Simulation summary

1. Sc<sub>3</sub>InAlGaN<sub>6</sub> (space group No. 8): PBEsol (remark: doubtful) hole mass (harmonic mean over directions) 0.674 m_e
2. BaSrMnSnO6 (space group P3m1): PBE hole mass (harmonic mean over directions) 3.000 m_e, highest zone-centre vibration of the computed cell 611.0 cm⁻¹, largest spin moment on one atom 2.735 μB
3. CsRbKScH<sub>6</sub> (space group No. 216): revTPSS hole mass (harmonic mean over directions) 1.401 m_e
4. Ta4Nb2O15 (space group Cm): PBEsol hole mass (harmonic mean over directions) 2.043 m_e, energy of mixing from Ta2O5 and Nb2O5 in the Cm structure 3.051 meV/atom